Simulation summary

Compound & System & Method & Remark & Result \\
\hline
otherwise H-covered Si(110) & band of the Si-H stretch of SiH bonded to three Si (3 modes per cell) at the reacting site before the step SiHCl3(g) → SiCl3* + H* (at two bonded surface atoms (bare Si and bare Si)), 1.3 nm² cell & r2SCAN+rVV10 & - & harmonic vibrational frequency (intensity-weighted average) 2137 cm⁻¹; band position with Morse anharmonic correction 2057 cm⁻¹; harmonic wavenumber ν̃ of the deuterated analogue (D instead of H) 1537 cm⁻¹ \\
α-cristobalite SiO2(101) with a single-silanol density of 4.9 nm⁻² & band of the antisymmetric C-H stretch of CH3 bonded to N (the 3rd highest in wavenumber of 3 such; one mode per cell) at the reacting site after the step O-H* + Hf(NEtMe)4 → O-Hf(NEtMe)3* + HNEtMe, cell covering 1.6 square nanometres & rev-vdW-DF2 & such values missed their lab check in r2SCAN+rVV10; the product may have lower forms & harmonic wavenumber 2881 cm⁻¹ \\
beta-Si3N4 & titanium-boron pair (TiSi–BSi), charge -1, Cs symmetry, local vibrational mode: the highest of 3, mostly of atoms other than the defect's B, in a phonon gap & PBEsol at r2SCAN's lattice & its lab check passed, but had no case like this & harmonic wavenumber 791 cm⁻¹ \\